Calculated properties

[rev-vdW-DF2//r2SCAN+rVV10] α-cristobalite SiO₂(101) surface with 4.9 single silanols/nm², etch step (*O)SnF3 + HF(g) + H2O(g) → *OH + H2O(g) + SnF4(g) (HF breaking the last Sn-O back bond, with H2O as the proton's relay; once the site has reacted with 2 HF; Sn in place of the reacting Si atom; the site also has a dative bond to *OH), 1.63 nm² cell (remark: not checked against measurements; a better way to the gas may need less; other bonds change too): desorption energy of both gaseous products = 1.99 eV